MgZnTe2 [I-42d], neutral Te vacancy, Te-rich by r²SCAN+rVV10 → E_f 3.62 eV
Zn3BeTe4 [I-42m] by r²SCAN+rVV10 → net magnetization 0.00 μ_B/atom